Computed values

Crystal & Symmetry & System & Theory & Remark & Energy of formation [eV] \\
\hline
rock-salt zirconium nitride & Fm-3m & neutral vacant Zr site, 32-atom cell, Zr-rich & PET-MAD-S 1.6 (machine-learned potential) & - & 2.92 \\
antifluorite dirhodium phosphide & - & neutral Rh-on-P antisite, 24-atom cell, Rh-rich & LDA & doubtful: it includes the strain energy of another functional's geometry & 2.65 \\
In2PAs & P-4m2 & neutral As-on-P antisite, 32-atom cell, from the pure elements & revPBE+D3(BJ) & doubtful: it includes the strain energy of another functional's geometry & 0.08 \\
SnGeSi4N8 & Pm & neutral vacant N site (site 6 of 8), 28-atom cell, from the pure elements & PBE+D3 & doubtful: it includes the strain energy of another functional's geometry & 5.07 \\
ZnMgO2 & Pmn21 & neutral Zn interstitial, 32-atom cell, from the pure elements & LDA & doubtful: it includes the strain energy of another functional's geometry & 2.92 \\
HZO (HfZrO4) & P-4m2 & neutral vacant O site (next to 2 Zr), 24-atom cell, from the pure elements & PBEsol & doubtful: it includes the strain energy of another functional's geometry & 6.13 \\
wurtzite CdTe & P63mc & neutral Cd vacancy, 36-atom cell, Te-rich & r2SCAN+D3(BJ) & doubtful: it includes the strain energy of another functional's geometry & 1.76 \\
GeSi4 & R3m & neutral Si vacancy (site 5 of 8), 30-atom cell, Si-rich & PBEsol & - & 3.45 \\
NbTaLiNaO6 & R3 & neutral Li-on-Na antisite, 40-atom cell, from the pure elements & PBEsol & - & -0.28 \\
SnZrS4 & Imma & neutral Sn-on-S antisite (next to 2 Sn and 1 Zr), 24-atom cell, from the pure elements & PBEsol & - & 0.04 \\
PtZrSe3Te & P3m1 & neutral vacant Se site (site 2 of 3), 24-atom cell, from the pure elements & r2SCAN+D3(BJ) & - & 1.84 \\
Li6O2ClBr & P4/mmm & neutral Br-on-Cl antisite, 40-atom cell, from the pure elements & PBEsol & - & 0.45 \\